Calculated properties

* elementary step *NO → *N + *O on Ru(10-11): optB88-vdW//rev-vdW-DF2 (remark: the same calculation in rev-vdW-DF2 missed its lab check) forward barrier Ea,fwd, referenced to the adsorbed reactant 0.12 eV
* dissociation of adsorbed SiHF into adsorbed SiH and F on Mo(111): RPBE//rev-vdW-DF2 forward barrier Ea,fwd, referenced to the adsorbed reactant 0.16 eV